Formula  System  Functional  Wire-grid polarisation extinction ratio for 230 nm light [dB]  Wire-grid polarizer transmittance at 230 nm [%]
half-Heusler PtScSb  gap: HSE06, wavelength: 230, period: 100, width: 30, height: 150  Meep, on r2SCAN+rVV10 with the gap of HSE06  38.1  38